Q: What does r2SCAN meta-GGA give for Be3MoN4 [P-43m, #215]?
A: The heat of formation is -0.89 eV atom⁻¹.

Q: What does r2SCAN meta-GGA give for Ni4Pt [I4/m, #87]?
A: The max. atomic moment is 0.86 μ_B, the magnetisation μ0M is 0.71 T, the magnitude of the spin polarization at the Fermi level is 73 % and the energy gain of the FM state over the most stable alternative spin configuration is 86 meV per magnetic atom.

Q: What does r2SCAN meta-GGA give for FeCoPd2 [P4/mmm, #123]?
A: The heat of formation is -0.03 eV atom⁻¹.

Task: estimate the r2SCAN+D4 result for the (0001) facet of Pt5Te6 [R-3m, #166].
Answer: E_surf 0.30 J/m²

Task: estimate the r2SCAN meta-GGA result for ZnBe3Te4 [P-43m, #215].
Answer: r2SCAN Boltzmann-transport lattice thermal conductivity κl along the best-conducting direction at 300 K 24.37 W/m-K

Q: What does HSE06 hybrid DFT give for Cs2CdGeS4 [Pca21, #29]?
A: The calculated Eg (direct) is 3.27 eV.

Task: estimate the r2SCAN meta-GGA result for the (103) surface of Ba2Ca2Zn3As3F5 [P4/nmm].
Answer: E_surf 0.58 J/m²

Q: What does r2SCAN+rVV10 give for Zr2Co2SnTe [I-42d, #122] (temperature: 300)?
A: The κL,c(300 K) from DFT (r2SCAN) + phonon BTE is 17.49 W/m-K.